DFT results

Task: estimate the WC result for In3Te2S in P-3m1, trigonal ((0001) in-plane biaxial strain of +0.75%).
Answer: density of states within about 0.2 eV of the Fermi level 0.437 states/eV per atom

Task: estimate the AM05 result for Sc3Mn3Sn2 in P-6m2, hexagonal.
Answer: density of states within about 0.2 eV of the Fermi level 0.790 states/eV per atom, spin polarisation near the Fermi level -32.68 % and largest spin moment on one atom 3.052 μB